MgV2O6 in I4/mmm
functional: PBE
calculated density: 1.45 g cm⁻³
energy relative to competing phases: -22 meV/atom
cohesive energy of the solid: 5.93 eV per atom

SnCl2 in No. 14
functional: r2SCAN
calculated density: 3.25 g cm⁻³
energy relative to competing phases: -206 meV/atom
cohesive energy of the solid: 3.09 eV per atom
expt.: SnCl2 (Pnma): cohesive energy 870.6 kJ/mol (atomisation enthalpy at 298 K); SnCl2 (orthorhombic, Pnma): density 3.95 g/cm³ (298 K)

Ac2CoMnO6 in No. 123
functional: r2SCAN+U
calculated density: 8.98 g cm⁻³
energy relative to competing phases: 38 meV/atom
DOS(EF): 0.08 per eV per atom

Li4Si3O8 in No. 81
functional: r2SCAN
calculated density: 2.61 g cm⁻³
energy relative to competing phases: 57 meV/atom
cohesive energy of the solid: 5.61 eV per atom

LiZnPS4 in I-4
functional: r2SCAN+rVV10
calculated density: 2.63 g cm⁻³
energy relative to competing phases: -2 meV/atom
cohesive energy of the solid: 3.52 eV per atom

CuGaS2 in No. 33
functional: r2SCAN
calculated density: 4.40 g cm⁻³
energy relative to competing phases: 7 meV/atom
cohesive energy of the solid: 3.87 eV per atom
expt.: CuGaS2 (chalcopyrite, I-42d): density 4.29 g/cm³

YNi8BeSi4 in No. 140
functional: r2SCAN
calculated density: 6.87 g cm⁻³
energy relative to competing phases: 10 meV/atom
cohesive energy of the solid: 5.19 eV per atom
DOS(EF): 0.62 per eV per atom

Cs2Tl7I9 in No. 69
functional: PBE
calculated density: 3.40 g cm⁻³
energy relative to competing phases: 51 meV/atom
cohesive energy of the solid: 2.34 eV per atom

CsPbBr2Cl in No. 62
functional: PBEsol
calculated density: 4.76 g cm⁻³

NaRa2IO6 in P63/mmc
functional: r2SCAN
calculated density: 6.07 g cm⁻³
energy relative to competing phases: 200 meV/atom
cohesive energy of the solid: 3.98 eV per atom

RbMo2Br4Cl3 in No. 5
functional: r2SCAN+rVV10
calculated density: 4.27 g cm⁻³
energy relative to competing phases: 29 meV/atom
cohesive energy of the solid: 3.49 eV per atom

LiSrAs in P-62m
functional: PBE
calculated density: 3.87 g cm⁻³
energy relative to competing phases: 22 meV/atom
cohesive energy of the solid: 3.07 eV per atom

SrMo2O7 in No. 67
functional: r2SCAN
calculated density: 3.73 g cm⁻³
energy relative to competing phases: 42 meV/atom
cohesive energy of the solid: 5.74 eV per atom

Na2CdPb in No. 216
functional: r2SCAN
calculated density: 6.07 g cm⁻³
energy relative to competing phases: 7 meV/atom
cohesive energy of the solid: 1.74 eV per atom
DOS(EF): 0.10 per eV per atom

Y3Pd4Si4 in Immm
functional: r2SCAN
calculated density: 6.82 g cm⁻³
energy relative to competing phases: 35 meV/atom
cohesive energy of the solid: 5.29 eV per atom
DOS(EF): 0.56 per eV per atom

Sc3CrO6 in No. 148
functional: r2SCAN
calculated density: 4.14 g cm⁻³
energy relative to competing phases: -6 meV/atom
cohesive energy of the solid: 6.77 eV per atom

Li6CoCl8 in No. 225
functional: r2SCAN+U
calculated density: 2.38 g cm⁻³
energy relative to competing phases: 0 meV/atom

CdNiF6 in No. 148
functional: r2SCAN+U
calculated density: 4.83 g cm⁻³
energy relative to competing phases: -68 meV/atom

Cr2V2O7 in No. 2
functional: r2SCAN+U
calculated density: 4.82 g cm⁻³
energy relative to competing phases: 7 meV/atom

PdGa5 in No. 140
functional: r2SCAN
calculated density: 7.36 g cm⁻³
energy relative to competing phases: 12 meV/atom
cohesive energy of the solid: 3.27 eV per atom
DOS(EF): 0.20 per eV per atom

AgBiF7 in No. 74
functional: r2SCAN+rVV10
calculated density: 4.88 g cm⁻³
energy relative to competing phases: 17 meV/atom
cohesive energy of the solid: 3.10 eV per atom

Na3La3Sn2Ge in No. 26
functional: r2SCAN
calculated density: 5.01 g cm⁻³
cohesive energy of the solid: 3.42 eV per atom
DOS(EF): 0.09 per eV per atom

YMg2Rh3 in No. 164
functional: r2SCAN
calculated density: 7.49 g cm⁻³
energy relative to competing phases: -10 meV/atom
cohesive energy of the solid: 4.61 eV per atom
DOS(EF): 0.44 per eV per atom

Ni3RhGa4 in No. 146
functional: r2SCAN
calculated density: 9.07 g cm⁻³
energy relative to competing phases: 37 meV/atom
cohesive energy of the solid: 4.29 eV per atom
DOS(EF): 0.57 per eV per atom

KCa2CuO2Cl3 in No. 51
functional: r2SCAN
calculated density: 3.01 g cm⁻³
energy relative to competing phases: 45 meV/atom
cohesive energy of the solid: 4.33 eV per atom

AgCuCl2 in No. 122
functional: PBE
calculated density: 4.28 g cm⁻³
energy relative to competing phases: 24 meV/atom
cohesive energy of the solid: 2.67 eV per atom

MgHgSiTe4 in No. 82, no spin
functional: r2SCAN
calculated density: 5.50 g cm⁻³
cohesive energy of the solid: 2.66 eV per atom

TlSbB2O6 in No. 9
functional: r2SCAN
calculated density: 5.77 g cm⁻³
cohesive energy of the solid: 5.38 eV per atom

WOCl2 in No. 15
functional: r2SCAN+U
calculated density: 4.61 g cm⁻³
expt.: WOCl2 (monoclinic): density 5.92 g/cm³

Rb3Mo2Br9 in No. 194
functional: r2SCAN+rVV10
calculated density: 4.47 g cm⁻³
energy relative to competing phases: -38 meV/atom
cohesive energy of the solid: 3.34 eV per atom

BaPdS2 in No. 63
functional: r2SCAN
calculated density: 4.94 g cm⁻³
energy relative to competing phases: 5 meV/atom
cohesive energy of the solid: 4.45 eV per atom

KCuMnS2 in I-4m2
functional: PBE
calculated density: 3.59 g cm⁻³
energy relative to competing phases: 4 meV/atom
cohesive energy of the solid: 3.66 eV per atom